DFT results

Within r2SCAN+rVV10 with HSE06 band edges, a magnesium atom occupying an yttrium lattice site (MgY) in BaYCuTe2Se (space group #63) (under the most favorable growth conditions for the defect) is found to have a formation energy at the VBM for charge state 0 of 1.05 eV and a formation energy at the VBM for charge state -1 of 1.08 eV. Within r2SCAN with HSE06 band edges, Nb vacancy in Ca4Nb2O9 (space group P21/c) (site 4e at 0.33 0.51 0.16) is found to have a (2+/3+) defect level above the top of the valence band of 1.53 eV, a (2+/3+) defect level below the bottom of the conduction band of 3.41 eV, a (2-/-) defect level above the top of the valence band of 1.67 eV, a (2-/-) defect level below the bottom of the conduction band of 3.28 eV, a (3-/2-) defect level above the top of the valence band of 2.11 eV and a (3-/2-) defect level below the bottom of the conduction band of 2.84 eV. Within r2SCAN+rVV10 with HSE06 band edges, P on Se's site in monoclinic InSe (space group C2/m) is found to have a (-/+) defect level above the top of the valence band of 0.23 eV and a (-/+) defect level below the bottom of the conduction band of 1.34 eV. Within r2SCAN+rVV10, Sr4BiAsO(110) (space group #107) (outermost layer half a plane of Sr, subsurface Sr2BiAsO, from the bulk band edges) is found to have a conduction band minimum below the vacuum level of 1.1 eV. Bi on Se's site in Ca2Bi2Se5 (space group P-3m1) (site 2d at 1/3 2/3 0.41) was studied in DD-RSH-CAM, where its (-/3+) defect level above the top of the valence band equals 0.68 eV and its (-/3+) defect level below the bottom of the conduction band equals 0.85 eV. Al on Sn's site in Mg2SnS4 (space group Pnma) was studied in r2SCAN with HSE06 band edges, where its no. of unpaired electrons for defect charge +1 equals 0.00, its no. of unpaired electrons for defect charge 0 equals 1 and its no. of unpaired electrons for defect charge -1 equals 0.00. A hafnium atom occupying a lanthanum lattice site (HfLa) in La2S3 (lanthanum sulfide) (space group #62) (4c site (0.26, 0.25, 0.96), most favorable growth conditions for this defect) was studied in r2SCAN+rVV10 with HSE06 band edges, where its formation energy at the VBM for charge state +1 equals -1.22 eV and its formation energy at the VBM for charge state 0 equals 0.49 eV. Within r²SCAN, the zinc vacancy (VZn) in zinc-blende ZnS (remark: the host may rearrange around v_Zn(+1)) is found to have a (0/+) defect level above the top of the valence band of -0.13 eV.